## MoS4Se2W2, sheet, -1.5% equibiaxial in-plane strain
PET-OMat-S (machine-learned potential) results
E_strained − E_unstrained: 6.428 meV/atom
average in-plane stress (tensile positive): -2.309 N/m

## Al2B2N3Sb [Amm2], pressurized to 8 GPa
r2SCAN results
D(E) averaged from about 0.2 eV below to about 0.2 eV above E_F: 0.155 states/eV per atom

## cobalt iron vanadium oxide Co3Fe2VO8 [R-3m]
PBE+U results
largest on-site spin moment: 4.170 μB

## γ-CuBr [F-43m], -0.8% uniaxial strain along [110]
TASK results
computed band gap: 1.70 eV
measured: unstrained CuBr (F-43m): band gap = 2.94 eV (298 K)

## Mg-Pd compound MgPd3 [Cmmm]
LDA results
remark: doubtful: the average over energy may be far from the value at the Fermi level itself, and can even change the other way
D(E) averaged from about 0.2 eV below to about 0.2 eV above E_F: 0.684 states/eV per atom
Fermi-surface average of v_F: 4.236 10⁵ m/s

## MoGeSi [I4mm], +1.5% biaxial strain in the (001) plane
PBEsol results
lattice constant a: 3.294 Å
c-axis lattice parameter: 7.964 Å
mass density: 7.556 g/cm^3
mean nearest-neighbour distance: 2.617 Å
minimum distance from Si to its nearest neighbors: 2.601 Å
longest Si–neighbour distance in the first coordination sphere: 2.715 Å

## CoCrI2S2, sheet, cell parameters taken from CoCrS2Br2
PBEsol results
magnetic moment: 0.48 Bohr magnetons per atom

## lithium aluminum fluoride LiAlF4 [Cmmm]
PBE+D4 results
hole effective mass m_h* harmonically averaged over directions: 3.242 m_e